r2SCAN+rVV10 predicts that the etch step (*N)2(*NH)SiH + HCl(g) → (*N)2(*NH)SiCl + H2(g) (HCl replacing H) on β-Si3N4(0001) with 6.0 Si-H and 6.0 NH per nm² (1.50 nm² cell) (remark: charges from the smooth valence density) has a Bader charge Q_B (reacting Si, TS) of 3.03 e and a Bader charge Q_B (reacting Cl, TS) of -0.68 e.
r2SCAN+rVV10 predicts that the reaction Si-H + CH3OH → Si-OCH3 + H2 of one molecule with one Si-H bond in hydrogenated amorphous silicon, with 10% H (modelled as H12Si108) (at one 1.49 Å bond picked as typical, with the attacked Si bonded to 1 H and 3 Si, and the leaving H to 1 Si) (remark: not checked against measurements; a learned potential made the glass; some cells of the glass have a lower form) has an energy of the pre-reaction complex relative to the gas-phase molecule and the bare glass of -0.56 eV.